amorphous-phase InGaZnO4, O atom (bonded to 1 In, 1 Ga and 2 Zn; to 1 In, 1 Ga and 1 Zn without the defect; 3.79 Å from the defect) at interstitial H (charge +1; as a hydroxyl; nearest metals Zn at 2.3 Å, Zn at 2.6 Å, Zn at 2.6 Å, Zn at 2.7 Å and Ga at 2.8 Å) by LAK on r2SCAN geometries (remark: such values missed their lab check; a learned potential made the glass) -> quadrupole coupling C_Q of ¹⁷O 2.02 MHz
ZrF3⁺ + NH2 + 2e⁻ channel in electron ionization of gas-phase ZrF3(NH2) by B2GP-PLYP-D3(BJ)//ωB97X-D3(BJ) (remark: not checked against measurements) -> thermochemical threshold energy at 0 K 12.30 eV
stepwise complex formation reaction [TiF(H2O)5]²⁺ + F⁻ ⇌ [TiF2(H2O)4]⁺ + H2O in aqueous medium by ωB97M-V/SMD//B3LYP-D4 with 12 explicit outer waters (remark: this method missed its lab check; the method's mean absolute error on like measurements is 1.8 log units) -> log10 of the binding constant at 25 °C 5.4, standard Gibbs energy of reaction at 25 °C -30.7 kJ/mol
beta-Si3N4 in P63/m, interstitial O, neutral by PBEsol (partly with r2SCAN force constants) + T-matrix (remark: not checked against measurements; this method makes the pure crystal's conductivity far too high) -> resonant phonon-scattering frequency 5.0 THz
polar Pca2₁ phase of Hf0.5Zr0.5O2 with 6.25 cat.% Mg and compensating vacancies on 3.12% of O sites, (001) layer biaxially strained by -2%, one Hf15Zr15Mg2O62 quasirandom cell, no configurational averaging by HSE06 on r2SCAN+rVV10 geometries (remark: not checked against measurements) -> computed band gap (counting any defect levels) 5.5 eV
α-quartz SiO2(0001) surface at a geminal hydroxyl coverage of 9.7 nm⁻², N atom (in a molecule with no bond to the surface; bonded to 2 H and 2 C; donating 2 H bonds to O) of intact adsorbed HNMe2, areal coverage of 0.70 per square nanometer by PBEsol ΔSCF on r2SCAN+rVV10 geometries (remark: its lab check passed, but had no case like this) -> core-level N 1s binding energy (from the vacuum level of the adsorbate-free surface, calibrated to one measured line) 406.75 eV
a-In–Ga–Zn–O with cation ratio In:Ga:Zn = 1:2:1, Zn atom (bonded to 3 O; to 4 O without the defect; 2.08 Å from the defect) at an O vacancy holding one H (charge +1; as H on metal; the missing O was bonded to 1 Ga and 3 Zn; nearest metals Zn at 1.7 Å, Zn at 1.9 Å, Zn at 2.1 Å, Ga at 2.7 Å and In at 3.5 Å) by HSE06 on r2SCAN geometries (remark: such values missed their lab check; a learned potential made the glass; the sign means little, as η is near 1) -> quadrupole coupling C_Q of ⁶⁷Zn -41.2 MHz
amorphous Al2O3 film surface with an areal OH density of 7.2/nm², reaction SiMe2(nBu)(NMe2) → SiMe2(nBu)* + NMe2* (SiMe2(nBu)(NMe2) = butyl(dimethylamino)dimethylsilane), at a gas pressure of 10 Pa, in a 2.22 nm² simulation cell by transition-state theory on rev-vdW-DF2//r2SCAN+rVV10 (remark: this method missed its lab check on sticking probabilities; one patch of a glass that a learned potential made; the slab has a lower form; with estimated vibrations) -> log10 of the rate constant of the reaction from the adsorbed state in s⁻¹ (250 °C) -2.4
Pd on Pt's site beside a vacancy of Se in free-standing monolayer 1T-PtSe2 by rev-vdW-DF2 (remark: such values missed their lab check) -> transition level above valence band (-1/-2) 2.12 eV, transition level below conduction band (-1/-2) -0.81 eV, transition level relative to the vacuum level (-1/-2) -3.75 eV
oxygen transfer from adsorbed MoO2Br2 to the Si-terminated (10-11) surface of hexagonal MoSi2 to form adsorbed MoOBr2 by harmonic transition-state theory on r2SCAN+rVV10//rev-vdW-DF2 (remark: the same calculation in rev-vdW-DF2 missed its lab check on barriers) -> log10 of the forward rate constant in s⁻¹ (200 °C) 4.2, log10 of the forward rate constant in s⁻¹ (300 °C) 5.7, log10 of the forward rate constant in s⁻¹ (400 °C) 6.8, log10 of the backward rate constant in s⁻¹ (300 °C, per site at unit coverages) 1.9, log10 of the reaction probability per collision from the gas (300 °C) 0.0
rearranged form of bare C54-TiSi2(001), after adsorbing 7.7 H per nm², reaction 1/2 H2(g) → H(surface), 1.57 nm² cell by RPBE//r2SCAN+rVV10 (remark: not checked against measurements; a rebuilt layer, which a real surface needn't reach) -> mean reaction energy (from zero up to this coverage) -0.03 eV, mean reaction energy (from 5.1 per nm² up to this coverage) -0.04 eV
bare Cu(111) substrate, ordered monolayer of the alcohol C8H18O (R-OH → RO* + ½ H2, R = octyl), surface density 4.55 molecules per nm², 1 in each cell by rev-vdW-DF2 (remark: this kind of calculation missed its lab check) -> monolayer thickness (from the uncoated surface's top atom to the molecules', not counting H) 9.5 Å
HCOOH* + Cl* → HCOO* + HCl* step on the (111) surface of Mo by RPBE//rev-vdW-DF2 (remark: freeing the products takes more than this barrier; no saddle, and the path may rise further; a reactant or product has no intact minimum) -> energy of the proposed path's top above the separately adsorbed reactants 1.07 eV
beryllium-doped cubic rocksalt Al0.75Sc0.25N (18.8% of cation sites) with a compensating nitrogen deficiency of 6.25% of the N sites, unstressed, disorder represented by a single Al27Sc12Be9N45 quasirandom cell by r2SCAN+rVV10 -> effective coordination number of N 4.8, mean bond length of N 1.984 Å
hydrogen-terminated silicon (111) with one hydrogen atom on every surface atom, band of the bend of SiH bonded to three Si (8 modes per cell) at the reacting site before the step Si-H* + MoO2Cl2 → Si-MoO2Cl* + HCl, cell area 1.2 nm² by r2SCAN+rVV10 -> harmonic wavenumber (intensity-weighted mean) 626 cm-1, harmonic wavenumber with D in place of H 466 cm-1
nickel monosilicide in Pnma, W incorporated on the Si sublattice by r2SCAN -> relaxation volume (192-site supercell) 4.4 Å³, distance from the defect atom to the nearest Ni atom 2.39 Å, displacement of the W defect atom from the center of its site 0.34 Å, Bader charge of the W defect atom 0.80 e
monoclinic HfO2 in P21/c, Sc on Hf's site next to interstitial H, charge 0, C1 symmetry, local vibrational mode: the highest of 3, mainly a stretch of O-H by r2SCAN (remark: rough, as the stretch pulls hard on its neighbours) -> harmonic wavenumber 3351 cm-1, harmonic wavenumber (D in place of the defect's H) 2439 cm-1, harmonic wavenumber (¹⁸O in place of ¹⁶O at an O 0.98 Å from the defect's H) 3340 cm-1
wurtzite GaN in P63mc, Ru on Ga's site, net spin 1 μB at charge 0 and 2 μB at charge -1, in a metastable form at charge -1 by r2SCAN (remark: one charge would lose its carrier to a band; such energies were too low in their lab check) -> vertical photoionization energy (electron release from charge -1) 0.35 eV, vertical emission energy if radiative (hole capture at charge -1) 2.02 eV
Ce-substituted Pca2₁ ZrO2, 12.5% of cation sites, biaxially strained (+2%) (001) film, one Zr28Ce4O64 special quasi-random supercell, monodomain state, direction 1 the long axis and direction 3 the polar axis, with P measured from fluorite by PBEsol (remark: not checked against measurements) -> piezoelectric constant d33,f of a clamped film (along its normal) -7.37 pm/V
Si dangling bond back-bonded to three N atoms near the interface of Si3N4 on the polar faces of GaN, 5.1 Å into the amorphous Si3N4 from interface 2, the N face, (000-1), of GaN against Si3N4, total charge 0, reaction: Si-H → bare Si + H on a nearby anion by HSE06 (remark: one path at one site in one model; not checked against measurements) -> reaction energy (final less initial state) 1.40 eV
baddeleyite (zirconium(IV) oxide), interstitial N atom, charge +2, C1 symmetry, local vibrational mode: the 2nd highest of 2, an asymmetric O-N-O stretch by r2SCAN (remark: its lab check passed, but had no case like this) -> harmonic wavenumber 924 cm-1, harmonic wavenumber (¹⁵N in place of ¹⁴N at the defect's N) 905 cm-1
Σ39 (752)[-111] symmetric tilt grain boundary in CsCl-type RuAl by PBEsol + Landauer transport (remark: the same calculation in r2SCAN missed its lab check on pure metals' clean boundaries) -> specific resistance 0.938 fΩ m², mean electron reflection probability 56.2 %, Landauer conductance per area 0.5991 ×10¹⁵ S/m²
MgO in Fm-3m, interstitial Fe, charge +2, 4 unpaired electrons by r2SCAN (remark: rough, as an atom is too loosely held to be harmonic) -> on-site force constant of Fe (softest direction) 11.5 eV/Å², on-site force constant of Fe (intermediate direction) 24.4 eV/Å², on-site force constant of Fe (stiffest direction) 42.9 eV/Å²
gaseous B(SiH3)3⁻, doublet, anion of: tris(silyl)borane by ωB97X-D3(BJ) -> Hirshfeld charge on the B atom -0.33 e, Hirshfeld charge on each silyl ligand -0.22 e, Hirshfeld spin population on the B atom 0.52, Hirshfeld spin population on each silyl ligand 0.16